Simulation summary

Q: What does r2SCAN with HSE06's shift give for amorphous Si88Zr12 oxide (remark: a learned potential made the glass)?
A: The calculated band gap energy by the Tauc method is 6.54 eV and the refractive index at 633 nm is 1.512.

Q: What does r2SCAN with HSE06's shift give for amorphous Ge25Te50S25 (remark: a learned potential made the glass; this method failed a lab check: Tauc gap, between like materials)?
A: The calculated band gap energy by the Tauc method is 0.787 eV.

Task: estimate the r2SCAN with HSE06's shift result for melt-quenched amorphous Si–B–Al–O (18.2 at.% Si, 14.5 at.% B, 3.6 at.% Al and 63.6 at.% O) (remark: a learned potential made the glass).
Answer: calculated band gap energy by the Tauc method 7.72 eV and refractive index at 633 nm 1.462

Q: What does r2SCAN with HSE06's shift give for amorphous Si63Al37 oxynitride with 35% N (remark: a learned potential made the glass)?
A: The calculated band gap energy by the Tauc method is 5.41 eV and the refractive index at 633 nm is 1.732.

Q: What does r2SCAN with HSE06's shift give for amorphous Zr50Ti29Bi21 oxide (remark: a learned potential made the glass)?
A: The calculated band gap energy by the Tauc method is 3.96 eV and the refractive index at 633 nm is 2.321.

Q: What does r2SCAN with HSE06's shift give for melt-quenched amorphous La–Ta–O (16.7 at.% La, 16.7 at.% Ta and 66.7 at.% O) (remark: a learned potential made the glass)?
A: The calculated band gap energy by the Tauc method is 5.09 eV and the refractive index at 633 nm is 2.068.

Task: estimate the r2SCAN with HSE06's shift result for amorphous La50Bi24Hf21Pb5 oxide (remark: a learned potential made the glass).
Answer: calculated band gap energy by the Tauc method 3.54 eV and refractive index at 633 nm 2.187

Q: What does r2SCAN with HSE06's shift give for melt-quenched amorphous Zn–Ge–W–O (23.3 at.% Zn, 8.9 at.% Ge, 6.6 at.% W and 61.1 at.% O) (remark: a learned potential made the glass)?
A: The calculated band gap energy by the Tauc method is 3.82 eV and the refractive index at 633 nm is 1.898.

Task: estimate the r2SCAN with HSE06's shift result for melt-quenched amorphous B–Si–K–O (17.8 at.% B, 13.3 at.% Si, 10.4 at.% K and 58.5 at.% O) (remark: a learned potential made the glass).
Answer: calculated band gap energy by the Tauc method 6.67 eV and refractive index at 633 nm 1.490

Q: What does r2SCAN with HSE06's shift give for melt-quenched amorphous Al–Si–O (18.2 at.% Al, 18.2 at.% Si and 63.6 at.% O) (remark: a learned potential made the glass)?
A: The calculated band gap energy by the Tauc method is 6.29 eV and the refractive index at 633 nm is 1.552.

Q: What does r2SCAN with HSE06's shift give for melt-quenched amorphous AsPSe (atomic ratio As:P:Se = 50:8:42) (remark: a learned potential made the glass; this method failed a lab check: Tauc gap, between like materials)?
A: The calculated band gap energy by the Tauc method is 1.26 eV.

Q: What does r2SCAN with HSE06's shift give for melt-quenched amorphous Ge–Pb–O (24 at.% Ge, 14.1 at.% Pb and 62 at.% O) (remark: a learned potential made the glass)?
A: The calculated band gap energy by the Tauc method is 3.86 eV and the refractive index at 633 nm is 1.955.

Task: estimate the r2SCAN with HSE06's shift result for melt-quenched amorphous Al–B–Mg–Si–O–N (18.8 at.% Al, 11 at.% B, 5.7 at.% Mg, 5.3 at.% Si, 55.7 at.% O and 3.6 at.% N) (remark: a learned potential made the glass).
Answer: calculated band gap energy by the Tauc method 5.98 eV and refractive index at 633 nm 1.631

Q: What does r2SCAN with HSE06's shift give for amorphous Si oxynitride with 55% N (remark: a learned potential made the glass)?
A: The calculated band gap energy by the Tauc method is 4.80 eV and the refractive index at 633 nm is 1.821.

Q: What does r2SCAN with HSE06's shift give for melt-quenched amorphous Si–Al–B–Y–O–N (25.1 at.% Si, 8.8 at.% Al, 4 at.% B, 2 at.% Y, 36.1 at.% O and 24.1 at.% N) (remark: a learned potential made the glass)?
A: The calculated band gap energy by the Tauc method is 5.15 eV and the refractive index at 633 nm is 1.760.

Q: What does r2SCAN with HSE06's shift give for amorphous Sb50Se50 (remark: a learned potential made the glass; this method failed a lab check: Tauc gap, between like materials)?
A: The calculated band gap energy by the Tauc method is 0.895 eV.

Q: What does r2SCAN with HSE06's shift give for melt-quenched amorphous Si–Ca–Al–O–N (28.2 at.% Si, 12.3 at.% Ca, 3.5 at.% Al, 20.2 at.% O and 35.8 at.% N) (remark: a learned potential made the glass)?
A: The calculated band gap energy by the Tauc method is 4.67 eV and the refractive index at 633 nm is 1.902.

Task: estimate the r2SCAN with HSE06's shift result for melt-quenched amorphous Si–Ba–Zr–O (26.4 at.% Si, 7.1 at.% Ba, 2.1 at.% Zr and 64.3 at.% O) (remark: a learned potential made the glass).
Answer: calculated band gap energy by the Tauc method 6.16 eV and refractive index at 633 nm 1.584

Task: estimate the r2SCAN with HSE06's shift result for melt-quenched amorphous Si–K–Na–O (22.2 at.% Si, 12.9 at.% K, 9.3 at.% Na and 55.6 at.% O) (remark: a learned potential made the glass).
Answer: calculated band gap energy by the Tauc method 5.38 eV and refractive index at 633 nm 1.491

Q: What does r2SCAN with HSE06's shift give for amorphous Si95Mg5 oxynitride with 13% N (remark: a learned potential made the glass)?
A: The calculated band gap energy by the Tauc method is 6.53 eV and the refractive index at 633 nm is 1.556.

Q: What does r2SCAN with HSE06's shift give for melt-quenched amorphous Si–Mg–Al–O (20.3 at.% Si, 11.5 at.% Mg, 6.5 at.% Al and 61.8 at.% O) (remark: a learned potential made the glass)?
A: The calculated band gap energy by the Tauc method is 6.19 eV and the refractive index at 633 nm is 1.576.

Task: estimate the r2SCAN with HSE06's shift result for melt-quenched amorphous GeAsTe (atomic ratio Ge:As:Te = 27:41:32) (remark: a learned potential made the glass; this method failed a lab check: Tauc gap, between like materials).
Answer: calculated band gap energy by the Tauc method 0.565 eV

Task: estimate the r2SCAN with HSE06's shift result for melt-quenched amorphous Si–B–Al–O–N (26.2 at.% Si, 6.7 at.% B, 2.5 at.% Al, 61.4 at.% O and 3.2 at.% N) (remark: a learned potential made the glass).
Answer: calculated band gap energy by the Tauc method 7.00 eV and refractive index at 633 nm 1.489

Q: What does r2SCAN with HSE06's shift give for amorphous La50Sc50 oxynitride with 5% N (remark: a learned potential made the glass)?
A: The calculated band gap energy by the Tauc method is 4.03 eV and the refractive index at 633 nm is 2.122.